First-principles data

Calculations on the reaction O-BiCl2* + Sb(SiMe3)3 → O-BiCl(Sb(SiMe3)2)* + SiMe3Cl (ligand swap with a co-reactant; following O-H* + BiCl3 → O-BiCl2* + HCl; the grafted Bi is bonded to one O of the surface) on hydroxylated α-cristobalite SiO2(101) with 4.9 single silanols per nm² (1.63 nm² simulation cell) with r²SCAN+rVV10 (remark: not checked against measurements) yield an activation barrier (from the adsorbed state) of 0.93 eV, a transition-state energy (relative to the separated reactants) of -0.21 eV, a reverse barrier (from the adsorbed products) of 0.98 eV and an overall barrier (largest rise from any state to a later one, desorption included) of 0.93 eV.